DFT results

beryllium-doped P6₃mc GaN with 2.08% substitution on the gallium sublattice (9.2×10²⁰ dopant atoms/cm³), neutral dopants in a periodic supercell, lattice constants fixed at the undoped r2SCAN values, 3m site symmetry / r²SCAN (remark: not checked against measurements) / avg. NN bond length at the Be atom: 1.825 Å / d<sub>min</sub>(Be–NN): 1.821 Å / longest bond length around Be: 1.827 Å / magnitude of the Be off-centring from the lattice site: 0.01 Å / ⟨d<sub>NN</sub>⟩ of the replaced atom in the pure host: 1.948 Å